Calculated properties

Compound  Symmetry  Theory  Result
C12H16Cs2N12O16Zn  C2/m  r²SCAN+rVV10  calculated smallest direct gap 4.99 eV
barium uranate (BaUO4)  Pbcm  HSE06 hybrid DFT  calculated smallest direct gap 4.04 eV; calculated band gap including spin-orbit coupling 3.47 eV; calculated min. direct gap (incl. SOC) 3.47 eV
Na2AgSnBr5  Cmc21  r²SCAN+rVV10  calculated smallest direct gap 2.52 eV; calculated band gap including spin-orbit coupling 2.42 eV
C12HNF10  C2  HSE06 hybrid DFT  calculated smallest direct gap 3.92 eV; calculated band gap including spin-orbit coupling 3.85 eV
RbPu2Cl7  Cmmm  HSE06 hybrid DFT  calculated smallest direct gap 3.47 eV
BiCo2BP2O10  P2_1/m  HSE06 hybrid DFT  calculated smallest direct gap 4.94 eV; calculated band gap including spin-orbit coupling 4.72 eV
SrSnBr4  P2/m  HSE06 hybrid DFT  calculated smallest direct gap 3.62 eV; calculated band gap including spin-orbit coupling 3.26 eV; calculated min. direct gap (incl. SOC) 3.54 eV
Li2NpSbTe4  P2/m  HSE06 hybrid DFT  calculated smallest direct gap 1.18 eV
Rb3TeO3F3  R3  r2SCAN meta-GGA  calculated smallest direct gap 3.51 eV; calculated band gap including spin-orbit coupling 3.51 eV
Li2FeGeO4  Pmn2_1  HSE06 hybrid DFT  calculated smallest direct gap 2.77 eV
AgMgRhCl6  P-31c  HSE06 hybrid DFT  calculated smallest direct gap 3.08 eV; calculated band gap including spin-orbit coupling 2.98 eV
C12H10N2O3  P-1  HSE06 hybrid DFT  calculated smallest direct gap 3.00 eV; calculated band gap including spin-orbit coupling 2.96 eV